When gaseous [Cd(OiPr)2]2 is calculated with PBE0-D3(BJ), the shortest Cd-O distance (centre to ligand) is 2.005 Å, the longest Cd-O distance (centre to ligand) is 2.156 Å, the intrinsic atomic orbital charge on the central Cd is 1.44 e, the Bader charge on the central Cd is 1.24 e and the distance between the two central atoms is 3.331 Å.